Calculated properties

non-crystalline HfO2 with 6.7 surface OH groups per square nanometer, inhibitor layer of CF3COOH (bound by CF3COOH + OH* → C2O2F3* + H2O), 1.19 nm² cell by rev-vdW-DF2//r2SCAN+rVV10 (remark: r2SCAN+rVV10 missed its lab check on layers' densities and losses; one patch of a glass that a learned potential made) -> reaction energy per added molecule (from 0 to 0.8 per nm²) -0.79 eV, reaction energy per added molecule (from 0.8 to 1.7 per nm²) -0.75 eV, reaction energy per added molecule (from 1.7 to 2.5 per nm²) -0.61 eV, reaction energy per added molecule (from 2.5 to 3.3 per nm²) -0.45 eV, reaction energy per added molecule (from 3.3 to 4.2 per nm²) -0.02 eV, reaction energy per added molecule (from 4.2 to 5 per nm²) 0.39 eV